r2SCAN run on amorphous phase of InGaZnO4 (270 K/ps quench), O vacancy (charge +1; the missing O was bonded to 1 In and 3 Zn; nearest metals In at 1.8 Å, Zn at 2.2 Å, Zn at 2.4 Å, Zn at 2.5 Å and Ga at 3.5 Å) (remark: not checked against measurements; a learned potential made the glass; it may ionize in a larger cell; this form is never the stable one in HSE06) finished: RMS field spread σB of the whole In, Ga and H EPR hyperfine pattern about its center of gravity = 342.3 mT, rms width of the whole ESR spectrum from In, Ga and H hyperfine coupling with the dominant nucleus omitted = 16.2 mT, spin participation ratio (as a fraction of a cell of about 170 atoms) = 0.048